DFT results

When Cl-substituted α-quartz SiO<sub>2</sub>(0001) (1.4 O nm⁻² removed from the clean siloxane surface, 2 Cl added per O removed) (surface area of 1.44 nm² per cell) is calculated with rev-vdW-DF2//r2SCAN+rVV10 (remark: a rebuilt layer, which a real surface needn't reach), the shift of the vacuum level from the unmodified surface (against the potential deep in the slab) is 0.03 eV.
We ran r2SCAN+rVV10//rev-vdW-DF2 on breakdown of Ti(NH3)I4 already adsorbed on N/Ti-terminated TiN(100) into TiI4* and NH3* (remark: the same calculation in rev-vdW-DF2 missed its lab check; no saddle, and the path may rise further; the top lies below the separated reactants or products) and found that its energy of the proposed path's top above the adsorbed reactant is 0.79 eV.
We ran ωB97M-V/SMD//B3LYP-D4 with no outer waters on aqueous [Co(OH)2(H2O)4] (octahedral, quartet) and found that its HOMO energy is -8.922 eV, its LUMO energy (may be a diffuse state) is 0.554 eV, its continuum solvation energy is -177.4 kJ/mol and its dipole moment is 0.12 D.
When a surface W atom (bonded to H and 10 W; level with the adsorbate-free surface's top heavy atom; one of 2 alike) beside reacted Hf(NMe2)4 (split into C8H23HfN4 (on W) and H (on W)) on bare W(110) surface (adsorbate coverage of 0.88 per nm²) is calculated with r2SCAN ΔSCF on r2SCAN+rVV10 geometries (remark: its lab check passed, but had no case like this; other products may be lower), the core-level W 4f7/2 binding energy (from the Fermi level, calibrated to one measured line) is 31.16 eV, the core-level W 4f7/2 binding-energy shift (relative to the substrate's own line) is -0.23 eV, the initial-state part of the W 4f7/2 shift (relative to the substrate's own line) is -0.13 eV and the final-state (screening) part of the W 4f7/2 shift (relative to the substrate's own line) is -0.10 eV.